## Na<sub>3</sub>VO<sub>4</sub> (Pnma), compare: structure
RPBE against the same structure results
E − E<sub>ref</sub> (RPBE, ref: lower-energy structure in the trial report): 5 meV per atom

## CaBe2Ge2-type YIr<sub>2</sub>Si<sub>2</sub>, compare: structure
RPBE against the same structure results
E − E<sub>ref</sub> (RPBE, ref: lower-energy structure in the trial report): 20 meV per atom

## VOF<sub>3</sub> (Cc), compare: structure
RPBE against the same structure results
E − E<sub>ref</sub> (RPBE, ref: lower-energy structure in the trial report): -52 meV per atom

## NbIrGe (Pnma), compare: structure
RPBE against the same structure results
E − E<sub>ref</sub> (RPBE, ref: lower-energy structure in the trial report): 103 meV per atom

## NaLaTi<sub>2</sub>O<sub>6</sub> (P2<sub>1</sub>/m), compare: structure
RPBE against the same structure results
E − E<sub>ref</sub> (RPBE, ref: lower-energy structure in the trial report): 11 meV per atom

## rhombohedral ZnIn<sub>2</sub>S<sub>4</sub> (R3m), compare: structure
RPBE against the same structure results
E − E<sub>ref</sub> (RPBE, ref: lower-energy structure in the trial report): 18 meV per atom